- B1 C3 La3 [Cmcm]: r2SCAN meta-GGA real part of the relative permittivity at 633 nm 11, imaginary part of the dielectric function at 633 nm 8.1
- Au1 Ca6 In3 [P2_1/m]: r2SCAN meta-GGA average net Bader charge per Ca atom 1.27 e, average net Bader charge per Au atom -2.26 e, average net Bader charge per In atom -1.79 e